Simulation summary

According to harmonic transition-state theory on RPBE//rev-vdW-DF2, CH3N(CH3)CHCH* → N(CH3)2* + C2H2* on Al-terminated NiAl(100) has a log10(kf/s⁻¹) at 200 °C of 10.6, a log10(kf/s⁻¹) at 300 °C of 11.3, a log10(kf/s⁻¹) at 400 °C of 11.9 and a 300 °C reverse rate constant per site at unit coverages, log10(k/s⁻¹) of 4.5. According to r²SCAN+rVV10, a Ru atom (bonded to 2 O of the surface) of the adsorbed product of the step O-H* + O-Ru(C5H5)* → (O)2Ru* + CpH (earlier: RuCp2 binds at O-H and loses Cp as CpH) on OH-terminated amorphous SiO2 (4.1 OH nm⁻²) (at a coverage of 0.69/nm²) (remark: one small patch, and a learned potential made the glass; the surface is metastable, as it has a lower form; the product may have lower forms) has a shortest Ru–O bond length to the surface of 1.91 Å, a longest adsorbate–surface Ru–O bond of 1.92 Å and a height above the topmost non-hydrogen atom of the adsorbate-free surface of -0.1 Å. According to r2SCAN, the 17 O atoms (those within 4 Å of the defect) at an O vacancy holding one H (charge -1; as H on metal; the missing O was bonded to 1 In and 3 Zn; nearest metals In at 1.6 Å, Zn at 2.0 Å, Zn at 2.0 Å, Zn at 2.2 Å and Zn at 3.1 Å) in a-InGaZnO (In:Ga:Zn = 2:1:3) (remark: not checked against measurements; a learned potential made the glass; it may ionize in a larger cell; metals trap two of the electrons, and in HSE06 such forms are almost never as stable as charge +1; without the cell's charged background, about 0.2 eV higher per unit of positive charge) has a mean initial-state O 1s core-level shift (CLS) in binding energy vs. the same atoms without the defect of -0.06 eV. According to r2SCAN, wurtzite ZnO with Ca on 16.7% of the cation sites (stress-free, one quasi-random Zn40Ca8O48 cell, uniform polarization reversal through the layered hexagonal structure) (remark: the same calculation in r2SCAN+rVV10 missed its lab check; real films switch at far lower fields) has a homogeneous-switching coercive field from the path's steepest slope, forward of 14.3 MV/cm and an Ec,int from the path's maximum slope, backward direction of 15.1 MV/cm. According to G0W0@ωB97X-D3(BJ)//ωB97X-D3(BJ), gaseous AsH2(iPr) (name: isopropylarsine) has a binding energy of the occupied level numbered 7 from the HOMO, degenerate sets counted once of 14.4 eV, a binding energy of the occupied level numbered 8 from the HOMO, degenerate sets counted once of 15.1 eV, a binding energy of the occupied level numbered 9 from the HOMO, degenerate sets counted once of 15.7 eV and a binding energy of the occupied level numbered 10 from the HOMO, degenerate sets counted once of 18.6 eV. According to r²SCAN+rVV10//rev-vdW-DF2, the reaction SiH2OCH3* → CH3O* + SiH2* on Si-terminated HfSi(210) (axes b < c < a) (remark: not checked against measurements) has an energy change of the surface reaction, each species adsorbed on its own of 0.03 eV. According to RPBE on r²SCAN geometries, Ge migration by the vacancy mechanism in MoP (P-6m2) (on Mo's site, paired with a vacancy of Mo) (remark: not checked against measurements; a structure wasn't relaxed in its final electronic state; an upper bound; activation energies built on it missed their lab check) has an in-plane migration barrier, (001) plane of 3.66 eV, an upper bound on the barrier to 3D long-range migration, Em of 4.59 eV and a peak energy of the highest impurity–vacancy exchange step, measured from the most strongly bound impurity–vacancy pair of 3.68 eV. According to HSE06, a Zn substitutional on Cd in cubic Mg3CdTe4 (No. 215) (ordered alloy) has a single stable charge state of the dopant of 0.00 e. At the TASK on r²SCAN geometries level, AlSb (F-43m) with Ge on 1.56% of the Sb sites (2.7×10²⁰ cm⁻³) (periodic array of neutral dopants, at the undoped r2SCAN+rVV10 lattice, no spin-orbit coupling) (remark: not checked against measurements) shows a v_doped/v_undoped (band velocity at the Fermi surface, supercell folding corrected) of 0.98, a spectral weight retained by the unfolded band at EF of 96 %, a fraction of the band's weight on germanium at the Fermi surface of 2.9 % and a band weight on replaced host atom (undoped, at FS) of 1.4 %. According to r²SCAN ΔSCF, S at a substitutional site adjacent to Ga at a substitutional site in diamond-cubic germanium (at the measured lattice, charge +1, atom: S with 3 Ge at 2.48 to 2.49 Å and 1 Ga at 2.60 Å, part of the defect) (remark: such values missed their lab check, which had only other elements; one k-point can split like atoms by about 0.3 eV; less sure, as charge may have moved towards the hole) has a S 2p core-level shift with respect to S_Ge in the 0 charge state of 0.83 eV and a final-state component of the S 2p CLS (vs. S_Ge with q = 0) of -0.07 eV. According to PBEsol on HSE06 geometries, Mg at a substitutional site adjacent to Be at a substitutional site in cubic diamond (carbon) (charge -1, spin 1/2, about Cs symmetry, nucleus: C with 4 C at 1.53 to 1.55 Å, 2.37 Å from the atom with the most spin) has an isotropic ¹³C hyperfine coupling constant of 20.8 MHz, an anisotropic ¹³C HFC A_aniso (A∥ = A_iso + 2A_aniso) of 3.65 MHz and an integrated spin magnetization in the atom's Voronoi volume of 0.028 electrons. At the r2SCAN level, an O atom (bonded to 1 Ga and 3 Zn; 3.94 Å from the defect) at an O vacancy holding two H (charge +2; as one H on metal and a hydroxyl; the missing O was bonded to 1 Ga and 3 Zn; nearest metals Ga at 1.7 Å, Zn at 2.3 Å, Zn at 2.8 Å, Zn at 3.0 Å and Zn at 3.4 Å) in amorphous Ga-Zn oxide (Ga:Zn = 1:2) (remark: not checked against measurements; a learned potential made the glass; without the cell's charged background, about 0.2 eV higher per unit of positive charge; with the core hole its sign may differ) shows an O 1s binding energy shift without final-state effects, relative to the O average in the defect-free film of -0.02 eV and an initial-state O 1s core-level shift (CLS) from the same atom's binding energy in the pristine structure of 0.02 eV. At the HSE06 level, a Ga vacancy near the interface of pseudomorphic Al0.5Ga0.5N on GaN(0001) (3.6 Å into the GaN from interface 1, the Ga face, (0001), of GaN against Al0.5Ga0.5N, at a site bonded to 4 N) (remark: one site in one model; this method missed its lab check) shows a Fermi-contact term A_iso for N-14, atom of highest spin density, q = 0 of 12.2 MHz. According to r2SCAN, an O atom (bonded to 3 In and 1 Ga; 3.88 Å from the defect) at interstitial H (charge -1; as H on metal; nearest metals In at 1.8 Å, In at 1.9 Å, Ga at 2.8 Å, In at 3.1 Å and In at 3.4 Å) in a-InGaO (In:Ga = 3:1) (remark: not checked against measurements; a learned potential made the glass; usually not the lowest form at this charge; without the cell's charged background, about 0.2 eV higher per unit of positive charge; with the core hole its sign may differ) has an O 1s binding energy shift without final-state effects, relative to the O average in the defect-free film of 0.10 eV and an initial-state O 1s core-level shift (CLS) from the same atom's binding energy in the pristine structure of 0.02 eV. According to TASK, an extra carbon atom in an interstitial position near the SiO2/SiC(11-20) boundary (4H polytype) (1.3 Å into the amorphous SiO2 from interface 2, bonded to 1 C + 1 H + 1 O + 1 Si at charge +2, bonded to 1 O + 2 Si at charge -2) (remark: one site in one model; one charge is only metastable; includes a wider rearrangement of the stack; the defect moves or rebonds away from this site; the same calculation in HSE06 missed its lab check) has a 0/-1 CTL referenced to the 4H-SiC VBM of 4.06 eV and a 0/-2 CTL referenced to the 4H-SiC VBM of 3.79 eV. At the r2SCAN level, interstitial H near the interface of SiO2 on Ge(001) (0.4 Å into the amorphous SiO2 from interface 2, bonded to 1 O at charge +1, bonded to 1 O at charge -1, Fermi level at the VBM of Ge, against H2 molecules) (remark: one site in one model; the H stays a proton, with its electrons on the stack's own atoms; not checked against measurements) shows a formation energy, charge state 0 of 0.87 eV. At the LDA on PBEsol geometries level, amorphous-phase Nb3Al (rapidly cooled from the liquid state) (remark: not fully relaxed; a learned potential made the glass) shows an electronic density of states at the Fermi energy of 0.87 states/(eV atom) and an energy above the Pm-3n crystal of 0.203 eV/atom. At the HSE06 level, O_i near the interfaces of the HfO2/SiO2/Si(110) stack (1.1 Å into the amorphous HfO2 from interface 3, the second interface of SiO2 with HfO2, bonded to 3 Hf + 1 O at charge 0, bonded to 2 Hf at charge -2) (remark: one site in one model; one charge is only metastable; this method missed its lab check) shows an ε(0/-1) − E_VBM, Si of -0.50 eV, an energy from the 0/-1 defect level up to the conduction band minimum of silicon of 1.62 eV, a 0/-1 trap level above the valence band edge of amorphous HfO2 of 2.12 eV, an Ec − E(0/-1), amorphous HfO2 of 3.43 eV, a 0/-1 trap level above the valence band edge of amorphous SiO2 of 2.75 eV and an Ec − E(0/-1), amorphous SiO2 of 4.73 eV. According to LAK on r²SCAN geometries, an O atom (bonded to 2 Ga and 2 Zn; to 2 Ga and 1 Zn without the defect; 3.63 Å from the defect) at an O vacancy (charge 0; the missing O was bonded to 1 Ga and 3 Zn; nearest metals Ga at 1.6 Å, Zn at 1.7 Å, Zn at 2.6 Å, Zn at 2.8 Å and Ga at 3.2 Å) in amorphous Ga-Zn oxide (Ga:Zn = 1:5) (remark: such values missed their lab check; a learned potential made the glass) has a ¹⁷O quadrupole coupling C_Q (eQV_zz/h) of -3.55 MHz. At the r²SCAN ΔSCF on r²SCAN+rVV10 geometries level, an F atom (bonded to C; one of 6 alike) of intact adsorbed hexafluoroacetylacetone (enol) on (111) face of TiN with NH filling all positions of the missing next nitrogen layer (at a coverage of 1.08/nm²) (remark: its lab check passed, but had no case like this; an idealized termination; a bond of the surface opens) shows a F 1s core-level binding energy relative to EF (calibrated against one experimental peak) of 688.21 eV. According to HSE06, an Y substitutional on Ge adjacent to a N substitutional on O in alpha-quartz germanium(IV) oxide (No. 152) (charge +1, spin 1/2, about C1 symmetry, nucleus: O with 2 Ge at 1.79 to 1.81 Å and 1 Y at 2.81 Å, 2.85 Å from the atom with the most spin) (remark: a lower, rearranged state exists) has a ¹⁷O principal hyperfine coupling constant (smallest in magnitude) of 2.43 MHz, a ¹⁷O A-tensor eigenvalue of intermediate magnitude of 3.95 MHz, an oxygen-17 hyperfine interaction tensor eigenvalue farthest from zero of 4.35 MHz and an A_iso^core(¹⁷O) of 0.28 MHz. At the rev-vdW-DF2 level, SiClF3 on Si-terminated tetragonal WSi2(112) in the presence of preadsorbed fluorine (9.6 × 10¹⁴ atoms/cm²) (slab cell with a surface area of 1.24 nm²) (remark: this method missed its lab check on clean surfaces; the surface itself rearranges; may include a further rebuilding of the surface) shows a ΔE_ads (negative for stable adsorption) of -0.37 eV and a change in adsorbate binding energy from the clean surface (positive = weakened, negative = strengthened) of -0.09 eV. At the r²SCAN with HSE06 band edges + a polaron self-interaction correction level, B on P's site in GaAl3P4 (P-43m) (an ordered alloy) (remark: may be too deep; a charge may not be stable) shows an E(−/2−) - E_VBM of 1.25 eV and an E_CBM - E(−/2−) of 1.05 eV. According to r2SCAN, the 15 O atoms (those within 4 Å of the defect) at an O vacancy with one H 2.1 Å away (charge -1; as H on metal; the missing O was bonded to 2 In and 1 Ga; the metals nearest to the vacant site are Ga at 1.6 Å, In at 2.0 Å, In at 2.2 Å, In at 3.7 Å and Ga at 3.7 Å) in amorphous In-Ga oxide (In:Ga = 1:1) (remark: not checked against measurements; a learned potential made the glass; it may ionize in a larger cell; metals trap two of the electrons, and in HSE06 such forms are almost never as stable as charge +1; without the cell's charged background, about 0.2 eV higher per unit of positive charge) has a mean initial-state O 1s core-level shift (CLS) in binding energy vs. the same atoms without the defect of -0.12 eV.